Compound; Symmetry; Case; Theory; Remark; Result
anatase TiO2; I41/amd; Nb on Ti's site next to a vacancy of Ti; hybrid DFT (HSE06); -; total magnetization for charge state q = -3 0 μB
monoclinic AgAlSSe; Cc; S on the Al site (S(Al)), in the growth environment that most promotes this defect; r²SCAN with HSE06 band edges; -; "formation energy (charge +2, Fermi level at VBM) 2.72 eV; formation energy (charge +1, Fermi level at VBM) 2.37 eV; formation energy (charge 0, Fermi level at VBM) 2.95 eV; formation energy (charge -1, Fermi level at VBM) 4.15 eV; formation energy (charge -2, Fermi level at VBM) 5.94 eV; formation energy (charge -3, Fermi level at VBM) 8.28 eV"
monoclinic FO3PSn; P21/c; Pr atom occupying a Sn lattice site (Pr(Sn)); r²SCAN+rVV10 with HSE06 band edges; -; "number of unpaired electrons outside 4f shells in charge state +1 0.00; number of unpaired electrons outside 4f shells in charge state 0 1; number of unpaired electrons outside 4f shells in charge state -1 0.00"
triclinic C7H6CuMo2N4O7 (102); P-1; terminated by O (out of OH), with O, O, H (out of OH) and MoC3OH3 beneath; r²SCAN+rVV10; -; Cu magnetic moment (topmost sites, within atomic spheres) 0.64 μB
Pt0.619Hf0.381Se2; P-3m1; randomly mixed alloy; hybrid DFT (HSE06); -; calculated band-gap energy 1.21 eV
tetragonal AgBi4F13; I-4; Bi vacancy (V(Bi)); r²SCAN with HSE06 band edges; further charges may be stable; "ε(2-/3-) − Ev 1.85 eV; Ec − ε(2-/3-) 3.82 eV"
hexagonal CCuNS; P63mc; Cl atom occupying a S lattice site (Cl(S)), equilibrated with the crystal's decomposition phases; r²SCAN with HSE06 band edges; -; "formation energy (charge +1, Fermi level at VBM) 1.96 eV; formation energy (charge 0, Fermi level at VBM) 1.09 eV; formation energy (charge -1, Fermi level at VBM) 2.15 eV"
monoclinic CCl2N2Sr2; C2/m; N vacancy (V(N)); DD-RSH-CAM; -; "ε(+/0) − Ev 5.38 eV; Ec − ε(+/0) 1.74 eV; ε(0/-) − Ev 6.07 eV; Ec − ε(0/-) 1.05 eV; ε(-/2-) − Ev 6.70 eV; Ec − ε(-/2-) 0.43 eV"
monoclinic CrMnO6Y2 (111); P21/c; O-terminated, with 3 O beneath and, on the other side, O-terminated, with 2 O, O and O beneath; r²SCAN+U; -; "average surface energy 1.41 J/m²; tensile surface stress averaged over both faces and all in-plane directions 2.1 N/m"
tetragonal CaNi2Si2 (103); I4/mmm; Ni-terminated, with Si beneath; DFT (r2SCAN); -; vacuum work function 3.83 eV
β-Li3O4Ta; -; Li on the Ta site (Li(Ta)); r²SCAN with HSE06 band edges; -; "ε(3+/2+) − Ev 0.84 eV; Ec − ε(3+/2+) 5.37 eV; ε(2+/+) − Ev 1.27 eV; Ec − ε(2+/+) 4.94 eV; ε(-/2-) − Ev 2.52 eV; Ec − ε(-/2-) 3.70 eV"
tetragonal AgAl2CuSe4 (103); I-42m; terminated by half a layer of Ag, with Se beneath, from the bulk band edges; DFT (r2SCAN); -; conduction band minimum below the vacuum level 4.06 eV
BaZnO2; P3121; (01-12) surface, ending in O over O and Zn, from the bulk band edges; hybrid DFT (HSE06); -; conduction band minimum below the vacuum level 1.90 eV
orthorhombic BaGa4O7; Pmn21; Ni atom occupying a Ga lattice site (Ni(Ga)), 4b (0.25, 0.19, 0.48); r²SCAN with HSE06 band edges; -; emission bandwidth at room temperature for hole capture by a center of charge -1 0.67 eV
TeO2; Ima2; (010) surface, ending in O over TeO2; DFT (r2SCAN); -; "empty surface state depth below EC 0.21 eV; directionally averaged tensile surface stress 0.0 N/m"
Cu2MgSiS4; Pmn21; (110) surface, ending in MgS over CuS; DFT (r2SCAN); -; "outward relaxation of surface S atoms relative to the slab center 0.13 Å; outward relaxation of surface Mg atoms relative to the slab center -0.69 Å"
orthorhombic BeCdS2 (110); Pmc21; CdBeS-terminated, with S beneath; DFT (r2SCAN); -; "outward relaxation of surface Be atoms relative to the slab center -0.56 Å; outward relaxation of surface Cd atoms relative to the slab center -0.34 Å; outward relaxation of surface S atoms relative to the slab center -0.04 Å"
zinc-blende GeSi; F-43m; vacancy–P complex (V(Si)–P(Si)), chemically ordered alloy; hybrid DFT (HSE06); "P_Si–v_Si(-2) can rearrange into a lower defect; P_Si–v_Si can rearrange into a lower defect"; total magnetization for charge state q = -2 1 μB
α-GaPO4; P3121; self-trapped hole; DFT (r2SCAN); -; "EST 0.93 eV; energy level above the valence band maximum 2.29 eV; strain energy of the distorted lattice 1.36 eV; hopping barrier 0.39 eV"
tetragonal Ga3Ru; P42/mnm; neutral Ga vacancy (V(Ga)), Ga-rich chemical potential, lattice site 4c, frac. coords. [0, 0.5, 0]; DFT (r2SCAN); -; defect formation energy 2.79 eV
monoclinic S2TeZn3; Cc; S vacancy (V(S)), 4a site (0.4, 0.26, 0.64), most favorable growth conditions for the defect; r²SCAN with HSE06 band edges; -; formation energy (EF = Eg/2) 2.06 eV
monoclinic O4TaV (11-1); P21/c; O-terminated, with TaVO2 beneath; r²SCAN+U; -; surface energy per unit area 1.06 J/m²
trigonal BiMg3Sb (01-11); P3m1; Sb-terminated, with Mg beneath, from the bulk band edges; r²SCAN+rVV10; -; conduction band minimum below the vacuum level 4.62 eV
trigonal Ba2InO6Ru (10-10); P-3m1; terminated by BaO (out of Ba2InRuO), with 2 O, BaInRu (out of Ba2InRuO) and O beneath; DFT (r2SCAN); -; "outward relaxation of surface O atoms relative to the slab center -0.05 Å; outward relaxation of surface Ba atoms relative to the slab center -0.16 Å"